We ran LAK on r2SCAN geometries on an O atom (bonded to 2 In and 1 Ga; to 1 In and 2 Ga without the defect; 1.87 Å from the defect) at an O vacancy (charge +2; the missing O was bonded to 3 In and 1 Ga; nearest metals In at 2.2 Å, Ga at 2.2 Å, In at 2.4 Å, In at 2.9 Å and Zn at 3.5 Å) in amorphous InGaZnO$_4$ (remark: such values missed their lab check; a learned potential made the glass) and found that its nuclear quadrupole coupling constant C_Q of ¹⁷O is 4.24 MHz.